{"formula": "amorphous Si3N4 with 4.3 NH2 and 4.3 NH per nm²", "case": "reaction C7H5O2* + H* → C6H6 + CO2* at a full inhibitor layer of benzoic acid (bound by PhCOOH + NH2* → C7H5O2* + NH3; 4.3 per nm²), 1.16 nm² cell", "xc": "transition-state theory on HSE06-D3(BJ)//r²SCAN+rVV10", "remark": "r2SCAN+rVV10 missed its lab check on layers' densities and losses; its edge-sharing tetrahedra may be unusually reactive; one patch of a glass that a learned potential made; the loss may only thin the layer; the slab has a lower form; with estimated vibrations", "log10 of the net rate per site in s⁻¹, ignoring competing reactions (150 °C)": -34.2, "log10 of the net rate per site in s⁻¹, ignoring competing reactions (250 °C)": -25.1, "log10 of the net rate per site in s⁻¹, ignoring competing reactions (350 °C)": -18.8, "log10 of the net rate per site in s⁻¹, ignoring competing reactions (450 °C)": -14.3}
{"formula": "non-crystalline HfO2 with 6.7 surface OH groups per square nanometer", "case": "reaction Ru(tmm)(CO)3 → Ru(tmm)(CO)2* + CO (Ru(tmm)(CO)3 = tricarbonyl(trimethylenemethane)ruthenium) at a full inhibitor layer of ethanol (bound by EtOH + OH* → C2H5O* + H2O; 5.9 per nm²), less one molecule per cell,, 1.19 nm² supercell, gas pressure 10 Pa", "xc": "transition-state theory on HSE06-D3(BJ)//r²SCAN+rVV10", "remark": "not checked against measurements; one patch of a glass that a learned potential made; with estimated vibrations", "log10 of the net rate per site in s⁻¹, ignoring competing reactions (150 °C)": -23.5, "log10 of the net rate per site in s⁻¹, ignoring competing reactions (250 °C)": -19.0, "log10 of the net rate per site in s⁻¹, ignoring competing reactions (350 °C)": -16.0}
{"formula": "native copper oxide modeled as Cu2O(100) with 5.6 bridging OH nm⁻²", "case": "reaction RuCp2 → C10H9Ru* + H* (by C-H scission; RuCp2 = bis(cyclopentadienyl)ruthenium), 1.43 nm² supercell, gas pressure 10 Pa", "xc": "transition-state theory on rev-vdW-DF2//r²SCAN+rVV10", "remark": "this method missed its lab check on sticking probabilities; a by-product's leaving isn't counted; a higher saddle may lie on the way; the product can fall back, so it assumes a further step that takes 1 s", "log10 of the net rate per site in s⁻¹, ignoring competing reactions (150 °C)": -9.5, "log10 of the net rate per site in s⁻¹, ignoring competing reactions (250 °C)": -7.6, "log10 of the net rate per site in s⁻¹, ignoring competing reactions (350 °C)": -7.5, "log10 of the net rate per site in s⁻¹, ignoring competing reactions (450 °C)": -8.1}
{"formula": "Si(100)-(2×1), with one H on each dimer atom", "case": "reaction BuSH → SBu* + H* (by S-H scission, opening one of the surface's Si-Si bonds; BuSH = butanethiol), 1.18 nm² cell, gas at 10 Pa", "xc": "transition-state theory on HSE06-D3(BJ)//r²SCAN+rVV10", "remark": "r2SCAN+rVV10 missed its lab check on sticking probabilities", "log10 of the net rate per site in s⁻¹, ignoring competing reactions (150 °C)": -11.2, "log10 of the net rate per site in s⁻¹, ignoring competing reactions (250 °C)": -9.2, "log10 of the net rate per site in s⁻¹, ignoring competing reactions (350 °C)": -7.7, "log10 of the net rate per site in s⁻¹, ignoring competing reactions (450 °C)": -7.4}
{"formula": "clean Pt(111) surface", "case": "reaction RuO4 → RuO3* + O*, 1.07 nm² supercell, gas pressure 10 Pa", "xc": "transition-state theory on optB88-vdW//r²SCAN+rVV10", "remark": "r2SCAN+rVV10 missed its lab check on sticking probabilities; a structure isn't fully relaxed; its electronic state is in doubt; the product can fall back, so it assumes a further step that takes 1 s", "log10 of the net rate per site in s⁻¹, ignoring competing reactions (150 °C)": -2.7, "log10 of the net rate per site in s⁻¹, ignoring competing reactions (250 °C)": -2.2, "log10 of the net rate per site in s⁻¹, ignoring competing reactions (350 °C)": -2.0, "log10 of the net rate per site in s⁻¹, ignoring competing reactions (450 °C)": -2.1}
{"formula": "W(110), with half a layer of O in threefold hollows (2×1)", "case": "reaction H2 → H* + H* (with one H going to the surface's O), 1.13 nm² cell, gas at 10 Pa", "xc": "transition-state theory on rev-vdW-DF2//r²SCAN+rVV10", "remark": "r2SCAN+rVV10 missed its lab check on barriers; a lower path may exist; the product can fall back, so it assumes a further step that takes 1 s; with estimated vibrations", "log10 of the net rate per site in s⁻¹, ignoring competing reactions (150 °C)": -10.5, "log10 of the net rate per site in s⁻¹, ignoring competing reactions (250 °C)": -10.5, "log10 of the net rate per site in s⁻¹, ignoring competing reactions (350 °C)": -10.5, "log10 of the net rate per site in s⁻¹, ignoring competing reactions (450 °C)": -10.5}
{"formula": "a-Si2N2O with NH2, OH and NH surface densities of 1.7, 3.4 and 3.4 nm⁻²", "case": "reaction O-H* + PCl3 → O-PCl2* + HCl, 1.18 nm² supercell, gas pressure 10 Pa", "xc": "transition-state theory on HSE06-D3(BJ)//r²SCAN+rVV10", "remark": "r2SCAN+rVV10 missed its lab check on sticking probabilities; its edge-sharing tetrahedra may be unusually reactive; one patch of a glass that a learned potential made; the adsorbed by-product has given its proton to another atom; the slab has a lower form; with estimated vibrations", "log10 of the net rate per site in s⁻¹, ignoring competing reactions (150 °C)": -7.3, "log10 of the net rate per site in s⁻¹, ignoring competing reactions (250 °C)": -6.1, "log10 of the net rate per site in s⁻¹, ignoring competing reactions (350 °C)": -5.3, "log10 of the net rate per site in s⁻¹, ignoring competing reactions (450 °C)": -4.7}
{"formula": "clean TiN (100) facet", "case": "reaction RuO4 → RuO3* + O* at a full inhibitor layer of pyridine (bound by pyridine → C5H4N* + ½ H2; 4.5 per nm²), less one molecule per cell,, 1.78 nm² supercell, gas pressure 10 Pa", "xc": "transition-state theory on optB88-vdW//r²SCAN+rVV10", "remark": "not checked against measurements; its electronic state is in doubt; the product can fall back, so it assumes a further step that takes 1 s; with estimated vibrations", "log10 of the net rate per site in s⁻¹, ignoring competing reactions (150 °C)": -0.8, "log10 of the net rate per site in s⁻¹, ignoring competing reactions (250 °C)": -0.5, "log10 of the net rate per site in s⁻¹, ignoring competing reactions (350 °C)": -0.2}